With HSE06-D3(BJ)//r2SCAN+rVV10, we obtain for a neutral Mg atom on Ga's site in H:GaP(001)-2×2 (1 H/dimer, cell area 1.18 nm²) (remark: r2SCAN+rVV10 missed its lab check) a segregation energy from the tenth atomic layer to the second atomic layer (negative if favourable) of -0.55 eV, a segregation energy from the tenth atomic layer to the fourth atomic layer (negative if favourable) of -0.42 eV, a segregation energy from the tenth atomic layer to the sixth atomic layer (negative if favourable) of 0.01 eV and a segregation energy from the tenth atomic layer to the eighth atomic layer (negative if favourable) of -0.06 eV.

Calculations on an ordered monolayer of the phosphonic acid C11H26NO3P (R-PO(OH)2 → RPO3H* + ½ H2, R = 11-aminoundecyl) on bare W(110) (4.04 molecules per nm², 2 per cell) with rev-vdW-DF2 (remark: this kind of calculation missed its lab check; such tilts were far too large) yield a mean chain tilt from the substrate normal of 41.5 °.

Calculations on an O atom (neighbours Ga at 1.91 Å (which has 4 O), Ga at 1.93 Å (5 O), In at 2.05 Å (5 O); 1.44 Å from the defect) at an O vacancy (charge +2; the missing O was bonded to 1 In and 2 Ga; nearest metals Ga at 1.7 Å, Ga at 2.0 Å, In at 2.5 Å, Ga at 3.0 Å and Ga at 3.0 Å) in amorphous In-Ga mixed oxide with a molar In-to-Ga ratio of 1:2 with LAK with a full core hole on r2SCAN geometries (remark: such values missed their lab check; a learned potential made the glass) yield an E_onset(with defect) − E_onset(without defect) for the same atom's O K-edge absorption of 0.50 eV and an O K-edge XAS spectral centroid relative to that of the same atom in the absence of the defect of -0.06 eV.

With r2SCAN+rVV10//rev-vdW-DF2, we obtain for CH3CH(CH3)OH on the (110) surface of molybdenum precovered with 2.9 (CH3)3CN species per nm² (slab area 1.75 × 10⁻¹⁴ cm² per cell) (remark: the same calculation in rev-vdW-DF2 missed its lab check on clean surfaces; the clean surface's cell may differ in width) a ΔE_ads relative to the clean surface (positive = weaker adsorption) of 0.61 eV.

Calculations on an O atom (bonded to 1 In and 3 Ga; 2.56 Å from the defect) at an O vacancy holding one H (charge -1; as H on metal; the missing O was bonded to 1 In and 2 Ga; nearest metals Ga at 1.6 Å, Ga at 1.6 Å, In at 2.3 Å, In at 3.4 Å and Ga at 3.6 Å) in amorphous In-Ga mixed oxide with a molar In-to-Ga ratio of 1:1 with LAK on r2SCAN geometries (remark: such values missed their lab check; a learned potential made the glass; metals trap two of the electrons, and in HSE06 such forms are almost never as stable as charge +1; the sign means little, as η is near 1) yield a ¹⁷O C_Q of -2.90 MHz.

Calculations on the reaction HCl(g) → Cl(surface) + 1/2 H2(g) on monolayer Cl-terminated Ge(111) (one Cl per top Ge atom) after uptake of a further 9.6 Cl atoms per nm² (periodic surface cell, 1.25 nm² in area) with RPBE//r2SCAN+rVV10 (remark: r2SCAN+rVV10 missed its lab check on metals; a rebuilt layer, which a real surface needn't reach) yield a mean differential reaction energy over the range from zero to this coverage of -0.04 eV.

Calculations on an adlayer of atomic N on Rh(100) (1.16 nm² cell) with rev-vdW-DF2 yield an eΦ at an adsorbate coverage of 0.9 per nm² of 5.42 eV, an average Bader charge per adsorbate at a coverage of 0.9 nm⁻² of -0.78 e, an eΦ at an adsorbate coverage of 3.4 per nm² of 5.54 eV, an average Bader charge per adsorbate at a coverage of 3.4 nm⁻² of -0.79 e, an eΦ at an adsorbate coverage of 5.2 per nm² of 5.59 eV and an average Bader charge per adsorbate at a coverage of 5.2 nm⁻² of -0.80 e.

With r2SCAN, we obtain for an O atom (bonded to 2 In and 2 Zn; to 2 In and 1 Zn without the defect; 2.78 Å from the defect) at interstitial H (charge -1; as a hydroxyl; nearest metals Zn at 2.2 Å, In at 2.4 Å, In at 2.6 Å, Zn at 2.7 Å and Zn at 2.8 Å) in amorphous phase of In-Ga-Zn-O with 2:1:3 cation stoichiometry (remark: such values missed their lab check; a learned potential made the glass; it may ionize in a larger cell; metals trap two of the electrons, and in HSE06 such forms are almost never as stable as charge +1) a ¹⁷O C_Q of 2.97 MHz and an electric field gradient asymmetry parameter of 0.39.

Calculations on an In atom (bonded to 5 O; 2.83 Å from the defect) at an O vacancy (charge +2; the missing O was bonded to 3 In and 1 Zn; nearest metals In at 2.3 Å, In at 2.5 Å, In at 2.6 Å, In at 2.8 Å and Zn at 2.9 Å) in amorphous In-Zn mixed oxide with a molar In-to-Zn ratio of 2:1 with r2SCAN (remark: such values missed their lab check, which had only other elements; a learned potential made the glass; includes a lasting rearrangement of the glass) yield a ¹¹⁵In C_Q of 166 MHz and an electric field gradient asymmetry parameter of 0.53.

With HISS, we obtain for the fluorine interstitial (F_i) in the vicinity of the Si(001)–SiO2 interface (structural model 2) (1.3 Å on the Si side of interface 1, coordinated by 2 Si at charge +1 and by 1 Si at charge -1) (remark: one site in one model; includes a wider rearrangement of the stack; its rebonding leaves an atom further out short of a bond; the defect moves or rebonds away from this site; its depth differs with its charge; the same calculation in HSE06 missed its lab check) an energy of the +1/-1 charge transition level above the valence-band maximum of silicon of 0.80 eV.

Calculations on an O atom (bonded to 4 Zn; 2.33 Å from the defect) at an O vacancy holding one H (charge +1; as H on metal; the missing O was bonded to 1 In and 3 Zn; nearest metals Zn at 2.1 Å, Zn at 2.2 Å, Zn at 2.4 Å, In at 2.4 Å and Zn at 3.1 Å) in amorphous In-Zn oxide (In:Zn = 1:5) with r2SCAN (remark: not checked against measurements; a learned potential made the glass; without the cell's charged background, about 0.2 eV higher per unit of positive charge; with the core hole its sign may differ) yield an initial-state contribution to the O 1s binding energy shift from the average over O atoms in the defect-free film of 0.37 eV and an O 1s binding energy shift in the initial-state approximation, relative to the same atom without the defect of 0.07 eV.

With r2SCAN+rVV10, we obtain for the reaction La* + Cl* + Hdmae(g) → La(dmae)* + HCl(g) (dmae = 2-dimethylaminoethoxide) at a top La atom (originally bonded to 8 Cl) on (10-10)-oriented LaCl3 surface (periodic surface cell, 1.96 nm² in area) (remark: not checked against measurements) a ligand-uptake reaction energy of -0.28 eV.

Calculations on an O atom (bonded to 2 In and 1 Ga; 2.73 Å from the defect) at interstitial H (charge -1; as H on metal; nearest metals Ga at 1.7 Å, In at 2.3 Å, Ga at 2.9 Å, Ga at 3.2 Å and In at 3.3 Å) in amorphous In-Ga mixed oxide with a molar In-to-Ga ratio of 3:1 with r2SCAN (remark: not checked against measurements; a learned potential made the glass; usually not the lowest form at this charge; without the cell's charged background, about 0.2 eV higher per unit of positive charge; with the core hole its sign may differ) yield an initial-state contribution to the O 1s binding energy shift from the average over O atoms in the defect-free film of -0.61 eV and an O 1s binding energy shift in the initial-state approximation, relative to the same atom without the defect of -0.40 eV.

With r2SCAN on HSE06 geometries, we obtain for the Si_Hf-Va_O associate in ferroelectric orthorhombic HfO2 (charge -3, spin 1/2, on the O site with 3 Hf at a mean 2.10 Å, about C1 symmetry, nucleus: O with 3 Hf at 2.06 to 2.11 Å, 2.93 Å from the atom with the most spin) (remark: the electron may be partly the host's own; the sign means little, as η is near 1) a ¹⁷O C_Q of 1.71 MHz.

Calculations on interstitial O near the interface of orthorhombic Hf0.5Zr0.5O2(100) on amorphous SiO2 (0.4 Å into the orthorhombic Hf0.5Zr0.5O2 from interface 1, bonded to 1 Hf + 2 O at charge +2, bonded to 1 Hf + 1 Si + 1 Zr at charge -2) with HISS (remark: one site in one model; its depth differs with its charge; the same calculation in HSE06 missed its lab check) yield a trap level E_t(+2/+1) referenced to E_V of orthorhombic Hf0.5Zr0.5O2 of 1.81 eV.

Calculations on the etch step (*O)SiF3 + CH3F(g) → *OCH3 + SiF4(g) (CH3F breaking the last Si-O back bond; once the site has reacted with 1 HF) on α-quartz SiO2(0001) at a coverage of 9.7 F nm⁻² (simulation box with 1.44 nm² in-plane area) with RPBE//r2SCAN+rVV10 (remark: r2SCAN+rVV10 missed its lab check on barriers; a barrierless path may exist; a higher saddle may lie on the way; other bonds change too; the saddle covers only a later part of the step) yield an activation energy from the adsorbed state of 3.93 eV, a transition-state energy minus the sum of the isolated reactant energies of 3.97 eV and an overall activation energy (maximum energy rise from any state to any later state, desorption included) of 3.97 eV.